{"compound": "Ba2RuO6", "space_group": "Fm-3m", "method": "r²SCAN", "density [g/cm³]": 5.78, "energy above competing phases [meV/atom]": 127, "cohesive energy [eV/atom]": 4.85}
{"compound": "Ru2 Sb1 Ti1", "space_group": "I4/mmm, #139", "system": "(112) facet, slab: large", "method": "RPBE", "adsorption energy of C by RPBE [eV]": 2.16, "adsorption energy of O by RPBE [eV]": -0.51, "adsorption energy of C less that of O by RPBE [eV]": 2.67}
{"compound": "As2 O4 Sr3 Zn4", "space_group": "I4/mmm, #139", "method": "HSE", "computed least direct gap [eV]": 1.15, "computed band gap with spin-orbit coupling [eV]": 1.05, "density [g/cm³]": 5.72, "energy above competing phases [meV/atom]": 45}
{"compound": "Be3 Hg1 Te4", "space_group": "I-42m, #121", "method": "HSE", "computed least direct gap [eV]": 2.33}
{"compound": "O8 Si3 Sr2", "space_group": "P2_1/c, #14", "method": "r²SCAN", "bulk modulus [GPa]": 45}
{"compound": "La15 O16 Ru1 S8 Se4", "space_group": "Pmm2, #25", "system": "(001) facet", "method": "r²SCAN", "remark": "may be polar", "surface energy [J/m2]": 0.77}
{"compound": "As1 Cu1 Ge1 Te1", "space_group": "C2/m, #12", "system": "(001) facet", "method": "r2SCAN+rVV10", "adsorption energy of whole H2O in the try's functional [eV]": -0.26}
{"compound": "Cs1 Hf8 S14 Sc17 Se28", "space_group": "C2/m, #12", "method": "r2SCAN+rVV10", "density [g/cm³]": 4.65, "energy above competing phases [meV/atom]": 36, "cohesive energy [eV/atom]": 5.47}
{"compound": "Al6 Os4 Si1 Zn1", "space_group": "P1, #1", "system": "(101) facet", "method": "r²SCAN", "remark": "may be polar", "surface energy [J/m2]": 2.22}
{"compound": "Ba3 K1 Na5 O6", "space_group": "P2_1/m, #11", "method": "r2SCAN+rVV10", "volume [Å³/atom]": 17.3}
{"compound": "BaHfN2", "space_group": "P4/nmm", "method": "r²SCAN", "formation energy [eV/atom]": -1.58}
{"compound": "Hf2TaW3", "space_group": "P63/mmc", "system": "(11-22) surface", "method": "r²SCAN", "surface energy [J/m2]": 2.90}
{"compound": "Ga1 Ge1 Pt1", "space_group": "F-43m, #216", "method": "r²SCAN", "formation energy [eV/atom]": -0.49}
{"compound": "Co3 Pd1", "space_group": "R-3m, #166", "system": "(0001) facet, slab: large", "method": "RPBE", "adsorption energy of H by RPBE [eV]": 0.01, "adsorption energy of S by RPBE [eV]": -0.33, "adsorption energy of H less that of S by RPBE [eV]": 0.35}
{"compound": "Co1 N2 Sr2", "space_group": "I4/mmm, #139", "method": "r²SCAN", "largest atomic moment [μB]": 2.06, "magnetisation [T]": 0.00, "lead of parallel spins over the best other order [meV per magnetic atom]": -11}
{"compound": "Fe6 Ge1 Sb3", "space_group": "R3m, #160", "method": "r²SCAN", "largest atomic moment [μB]": 2.67, "magnetisation [T]": 1.08, "size of the spin polarisation at Fermi level [%]": 61, "lead of parallel spins over the best other order [meV per magnetic atom]": 11}